DFT results

orthorhombic I1 Np1 Se1 in Pmmn by r2SCAN+rVV10 -> energy cost of exfoliation per unit area (ΔE_exf) 12.1 meV/Å², E_exf per atom 52 meV/atom, ionization potential of the 2D sheet 5.34 eV
monoclinic I4 In1 Y1 in C2/m by r2SCAN+rVV10 -> energy cost of exfoliation per unit area (ΔE_exf) 10.8 meV/Å², E_exf per atom 67 meV/atom, ionization potential of the 2D sheet 5.44 eV
monoclinic Nb2 Pd1 S2 Se4 in C2/m by r2SCAN+rVV10 -> energy cost of exfoliation per unit area (ΔE_exf) 23.4 meV/Å², E_exf per atom 82 meV/atom, single-layer electronic density of states at the Fermi energy 0.18 per eV per atom, single-layer band overlap 0.46 eV, Φ_monolayer 5.47 eV
MnHfF6 in C2/m by r2SCAN+U+rVV10 -> energy cost of exfoliation per unit area (ΔE_exf) 19.5 meV/Å², E_exf per atom 65 meV/atom, ionization potential of the 2D sheet 7.57 eV
Sn2SbTe in R3m by r2SCAN+rVV10 -> energy cost of exfoliation per unit area (ΔE_exf) 31.8 meV/Å², E_exf per atom 124 meV/atom, interlayer binding energy for an energetically more favourable stacking 41.5 meV/Å², single-layer electronic density of states at the Fermi energy 0.81 per eV per atom, vacuum level shift ΔE_vac across the layer 0.09 eV
monoclinic Fe1 Pd1 Se4 in C2/m by r2SCAN+rVV10 -> energy cost of exfoliation per unit area (ΔE_exf) 28.2 meV/Å², E_exf per atom 109 meV/atom, Φ_monolayer 5.31 eV, net magnetisation M of the isolated layer 1.99 μB per formula unit, monolayer thickness t (top to bottom atomic plane) 2.72 angstrom
Ni(SCN)2 in C2/m by r2SCAN+rVV10 -> energy cost of exfoliation per unit area (ΔE_exf) 15.3 meV/Å², E_exf per atom 41 meV/atom, ionization potential of the 2D sheet 6.03 eV, single-layer electron affinity 4.56 eV
orthorhombic Ge1 Te4 V1 in Cmc21 by r2SCAN+rVV10 -> energy cost of exfoliation per unit area (ΔE_exf) 21.9 meV/Å², E_exf per atom 77 meV/atom, ionization potential of the 2D sheet 4.79 eV, single-layer electron affinity 4.19 eV
tetragonal Cr1 O10 Ti1 V2 in P-4m2 by r2SCAN+rVV10 -> energy cost of exfoliation per unit area (ΔE_exf) 22.5 meV/Å², E_exf per atom 69 meV/atom, ionization potential of the 2D sheet 8.24 eV, single-layer electron affinity 6.51 eV, monolayer thickness t (top to bottom atomic plane) 2.11 angstrom
trigonal Ac1 I1 Tl1 in P-3m1 by r2SCAN+rVV10 -> energy cost of exfoliation per unit area (ΔE_exf) 11.6 meV/Å², E_exf per atom 39 meV/atom, ionization potential of the 2D sheet 4.04 eV
trigonal Ag1 S4 Ta2 in P-3m1 by r2SCAN+rVV10 -> energy cost of exfoliation per unit area (ΔE_exf) 26.3 meV/Å², E_exf per atom 37 meV/atom, single-layer electronic density of states at the Fermi energy 0.31 per eV per atom, Φ_monolayer 5.81 eV, monolayer thickness t (top to bottom atomic plane) 10.09 angstrom
orthorhombic Ba4 In2 O7 in Cmcm by r2SCAN+rVV10 -> energy cost of exfoliation per unit area (ΔE_exf) 27.3 meV/Å², E_exf per atom 37 meV/atom, ionization potential of the 2D sheet 3.01 eV, single-layer electron affinity 1.56 eV